Computed values

With PET-OMat-S (machine-learned potential), we obtain for a Fe-on-Al substitution (site 3 of 8) in Al$_{8}$MoTaTi$_{2}$ in No. 25 (1/16 substitution) a substitutional energy of 0.13 eV.